Simulation summary

The (010) surface of SnS (Pnma) (6.0 Å film) was studied in DFT-PBEsol, where its surface energy per unit area equals 0.48 J/m². The (101) surface plane of tetragonal Mo₂Co (I4/mcm) (7.4 Å slab) was studied in PET-OMat-S (machine-learned potential), where its surface energy per unit area equals 2.87 J/m². Within PW91, the (010) surface plane of monoclinic SnGeO₄ (P2₁/c) (4.6 Å slab) (remark: doubtful: it includes the strain energy of another functional's geometry) is found to have a surface energy per unit area of 0.87 J/m². The (10-10) surface plane of wurtzite boron phosphide (11.1 Å slab) was studied in DFT-r2SCAN (remark: doubtful: it includes the strain energy of another functional's geometry), where its surface energy per unit area equals 1.58 J/m².